Task: estimate the GGA-PBEsol result for Cu4 Hf1 Y1 in P4/mmm, tetragonal.
Answer: lowest optical phonon at the zone centre (negative if imaginary) 77.79 cm⁻¹, resistivity from phonons at 300 K (in the basal plane) 19.41 μΩ cm, resistivity from phonons at 300 K (along c) 76.07 μΩ cm, electron-phonon coupling constant λ 0.316 and electrons' mean free path at 300 K 7.395 nm